[HSE06-D3(BJ)//r2SCAN+rVV10 with a ωB97M-V cluster correction] α-cristobalite SiO2(101) with 4.9 F per nm², etch step (*O)2SiF2 + CF3(g) → (*O)SiF2(CF3) + *O• (CF3• breaking the Si-O back bond, from the Si side; once the site has reacted with 1 HF), 1.63 nm² cell (remark: not checked against measurements): pre-reaction adsorption energy (negative = favorable) = -0.16 eV, reaction energy ΔE_r (product relative to isolated reactants) = 2.19 eV